Calculated properties

SevenNet-0 (machine-learned potential) run on Zr2HF [P-4m2] (remark: doubtful: the cell and its end members may not have kept one structure) finished: formation energy referenced to the P42/mmc phases of ZrH and ZrF = 10.27 meV per atom